Simulation summary

Within r2SCAN+rVV10, the reaction La-O + CH3OH → La-OCH3 + H-O of one molecule with one La-O bond in amorphous LaAlO3 network (at one 2.45 Å bond picked for a low transition state, with the attacked La bonded to 7 O, and the leaving O to 1 Al and 2 La at angles of 96° and 122° to the bond, in the product) (remark: a learned potential made the glass; other bonds change too; the molecule falls apart with no barrier; the attacked bond doesn't fully break) is found to have a Bader charge of the attacked La of 2.18 e, a Bader charge of the leaving O of -1.50 e, a Bader charge of the molecule's O of -1.25 e and a Bader charge of the transferred H of 0.66 e.
Within r2SCAN+rVV10, the reaction La-O + H2 → La-H + H-O of one molecule with one La-O bond in amorphous La2O3 network (at one 2.39 Å bond picked for a low transition state and for a low product, with the attacked La bonded to 6 O, and the leaving O to 3 La at angles of 105° and 106° to the bond, with the molecule beside it, before it reacts) (remark: a learned potential made the glass) is found to have a Bader charge of the attacked La of 2.09 e, a Bader charge of the leaving O of -1.35 e, a Bader charge of the molecule's attacking H of -0.14 e and a Bader charge of the transferred H of 0.09 e.